Relaxed structures from a DFT study of the aqueous equilibrium [Pt(OH)4(H2O)2] + CH3N5 ⇌ [Pt(CH3N5)(OH)4(H2O)] + H2O; ligand, in any protonation state: 5-aminotetrazolate

They can include metastable forms and fragments. Learned potentials proposed many of the starting structures.

A dissolved species (1 C, 9 H, 5 N, 5 O and 1 Pt atoms, singlet), relaxed in B3LYP-D4 in a continuum of water:
21
pbc="F F F"
Pt 0.787 -0.652 -0.454
N -1.42 1.969 0.021
C -1.216 1.149 1.045
N -0.394 0.079 1.069
N -0.485 -0.494 2.289
N -1.313 0.15 3.012
N -1.787 1.175 2.266
H -1.968 2.813 0.157
H -0.717 1.9 -0.738
O 1.925 -1.398 -1.895
O 0.749 1.125 -1.43
O 2.39 -0.085 0.529
O 0.783 -2.466 0.416
O -0.965 -1.227 -1.484
H -2.464 1.839 2.644
H 2.068 -0.664 -2.514
H 1.523 1.619 -1.114
H 3.13 -0.424 -0.003
H 1.361 -3.013 -0.138
H -1.179 -2.146 -1.233
H -0.81 -1.248 -2.446

A dissolved species (1 C, 9 H, 5 N, 5 O and 1 Pt atoms, singlet), relaxed in B3LYP-D4 in a continuum of water:
21
pbc="F F F"
Pt -0.264 0.688 0.568
N -0.16 -2.321 -0.928
C 0.924 -1.497 -1.197
N 1.059 -0.27 -0.659
N 2.171 0.268 -1.182
N 2.672 -0.593 -2.011
N 1.92 -1.715 -2.048
H -0.248 -2.531 0.071
H -0.143 -3.179 -1.478
O -1.825 -0.162 -0.571
O -1.579 1.632 1.72
O -0.293 2.347 -0.733
O -0.31 -0.871 1.759
O 1.212 1.476 1.591
H -1.523 -1.075 -0.844
H -2.62 -0.282 -0.02
H -1.766 1.03 2.458
H -0.992 2.976 -0.473
H 0.543 2.846 -0.674
H 0.45 -0.758 2.356
H 0.773 1.99 2.291

A dissolved species (1 C, 9 H, 5 N, 5 O and 1 Pt atoms, singlet), relaxed in B3LYP-D4 in a continuum of water:
21
pbc="F F F"
Pt -1.135 -0.146 -0.198
N 1.614 1.285 1.417
C 1.837 0.54 0.346
N 0.912 -0.114 -0.387
N 1.545 -0.741 -1.402
N 2.797 -0.522 -1.34
N 3.011 0.27 -0.264
H 2.389 1.688 1.934
H 0.64 1.289 1.771
O -1.353 -0.957 -2.025
O -1.014 0.643 1.669
O -1.233 1.649 -0.99
O -3.109 -0.198 0.01
O -1.023 -2.065 0.682
H -1.863 -2.542 0.547
H -3.478 -0.215 -0.887
H -1.788 1.217 1.772
H -1.306 1.484 -1.945
H -0.463 -1.169 -2.351
H 3.951 0.578 -0.01
H -0.931 -1.973 1.65

A dissolved species (1 C, 9 H, 5 N, 5 O and 1 Pt atoms, singlet), relaxed in B3LYP-D4 in a continuum of water:
21
pbc="F F F"
Pt 0.536 -0.845 -0.078
N -1.653 1.598 -0.926
C -1.198 1.633 0.388
N -0.344 0.722 0.888
N -0.082 1.079 2.153
N -0.734 2.174 2.396
N -1.447 2.552 1.314
H -2.251 0.786 -1.105
H -2.152 2.451 -1.18
O 2.439 -0.06 0.38
O 1.428 -2.335 -1.048
O 0.565 0.292 -1.848
O 0.556 -1.938 1.557
O -1.226 -1.552 -0.566
H 2.747 -0.394 1.244
H 3.102 -0.36 -0.27
H 0.715 -2.935 -1.321
H -0.226 0.907 -1.807
H 0.438 -0.283 -2.625
H 0.263 -1.361 2.282
H -1.478 -2.132 0.172

A dissolved species with 12 outer waters (1 C, 33 H, 5 N, 17 O and 1 Pt atoms, singlet), relaxed in B3LYP-D4 in a continuum of water:
57
pbc="F F F"
Pt -0.409 -0.415 0.138
N 2.563 1.229 1.038
C 2.626 0.188 0.22
N 1.598 -0.581 -0.196
N 2.088 -1.52 -1.034
N 3.348 -1.376 -1.153
N 3.715 -0.326 -0.389
H 3.422 1.693 1.351
H 1.648 1.383 1.486
O -0.762 -1.792 -1.316
O -0.118 0.888 1.662
O -0.48 1.081 -1.169
O -2.381 -0.261 0.433
O -0.244 -1.961 1.515
H -0.804 -2.736 1.232
H -2.777 0.034 -0.413
H -0.548 1.728 1.412
H -1.357 1.028 -1.613
H 0.114 -2.079 -1.627
H 4.717 -0.008 -0.304
H -0.533 -1.637 2.433
O -2.059 -1.261 -3.633
H -1.58 -1.484 -2.791
H -1.362 -0.867 -4.207
O 5.129 2.435 1.826
H 5.265 3.384 1.671
H 5.379 2.296 2.754
O -3.081 0.717 -2.136
H -2.842 0.045 -2.828
H -3.595 1.409 -2.577
O -0.813 -0.726 3.715
H -0.651 0.057 3.128
H -1.792 -0.761 3.846
O -3.573 -0.851 3.849
H -3.673 -1.5 3.115
H -3.635 0.018 3.389
O 6.208 0.701 -0.033
H 5.957 1.346 0.67
H 6.85 0.104 0.383
O 0.012 -0.13 -5.123
H -0.297 0.569 -5.719
H 0.533 0.341 -4.423
O -1.653 -3.819 0.207
H -1.383 -3.192 -0.52
H -1.187 -4.65 0.034
O -3.746 -2.323 1.477
H -3.26 -1.567 1.048
H -3.199 -3.09 1.229
O -3.431 1.435 2.241
H -2.744 2.036 2.564
H -2.971 0.872 1.56
O -0.998 3.313 0.291
H -0.229 3.901 0.297
H -0.759 2.584 -0.337
O 1.399 1.046 -3.078
H 1.634 1.97 -3.246
H 0.72 1.077 -2.349

A dissolved species with 12 outer waters (1 C, 33 H, 5 N, 17 O and 1 Pt atoms, singlet), relaxed in B3LYP-D4 in a continuum of water:
57
pbc="F F F"
Pt 0.234 0.83 -0.298
N 0.299 -1.971 -2.206
C 1.181 -0.99 -2.553
N 1.311 0.184 -1.899
N 2.228 0.911 -2.57
N 2.624 0.22 -3.583
N 1.997 -0.973 -3.611
H 0.21 -2.095 -1.194
H 0.384 -2.847 -2.737
O -1.468 0.235 -1.317
O -0.827 1.479 1.287
O -0.025 2.689 -1.214
O 0.41 -0.966 0.519
O 1.918 1.434 0.574
H -1.343 -0.655 -1.706
H -2.369 0.23 -0.786
H -1.505 0.821 1.546
H -0.675 3.246 -0.694
H 0.857 3.17 -1.231
H 1.372 -1.125 0.637
H 1.715 1.627 1.514
O 2.356 -3.059 -5.374
H 2.003 -2.799 -6.238
H 2.254 -2.251 -4.796
O 2.525 3.415 -1.205
H 2.652 2.715 -1.883
H 2.524 2.873 -0.381
O 0.753 -0.478 4.762
H 1.647 -0.833 4.878
H 0.875 0.374 4.272
O -0.697 -1.781 2.818
H -0.279 -1.45 1.978
H -0.163 -1.375 3.544
O -3.688 0.25 -0.132
H -3.496 0.067 0.818
H -3.995 1.192 -0.17
O 0.593 -4.484 -3.802
H 1.197 -4.05 -4.454
H -0.214 -4.681 -4.302
O -0.69 -4.529 2.823
H -0.659 -3.541 2.829
H 0.236 -4.803 2.752
O -2.856 -0.241 2.416
H -2.124 -0.866 2.671
H -3.132 0.206 3.23
O 3.27 -0.921 0.639
H 2.961 0.019 0.659
H 3.667 -1.075 1.509
O -4.366 2.886 -0.34
H -5.036 3.191 0.29
H -3.52 3.298 -0.04
O 0.923 1.78 3.236
H 0.867 2.66 3.638
H 0.15 1.713 2.604
O -1.856 3.715 0.403
H -1.664 4.495 0.947
H -1.549 2.914 0.924
